Computed values

Within r2SCAN, Ba3Cu2Zn (P4/mmm) is found to have a resistivity times mean free path along worst axis of 17.1 ×10⁻¹⁶ Ω m².
Within r2SCAN, Hf4MnZn3 (P4/mmm) is found to have a resistivity times mean free path along worst axis of 117 ×10⁻¹⁶ Ω m².
Mg2MnTaN4 (P2/m) was studied in r2SCAN, where its resistivity times mean free path along worst axis equals 57.5 ×10⁻¹⁶ Ω m² and its spin polarisation of current equals 7 %.
Within r2SCAN, Nb4Sn2C (Pbam) is found to have a resistivity times mean free path along worst axis of 30.2 ×10⁻¹⁶ Ω m².
CrNi4Zn3 (P4/mmm) was studied in r2SCAN, where its resistivity times mean free path along worst axis equals 20.7 ×10⁻¹⁶ Ω m².
CaInGaSn (Pmmm) was studied in r2SCAN, where its resistivity times mean free path along worst axis equals 13.9 ×10⁻¹⁶ Ω m².
Sc2Pd3Au4 (C2/m) was studied in r2SCAN, where its resistivity times mean free path along worst axis equals 17.1 ×10⁻¹⁶ Ω m².
Within r2SCAN, Ti2NiIr (Fmmm) is found to have a resistivity times mean free path along worst axis of 11.3 ×10⁻¹⁶ Ω m².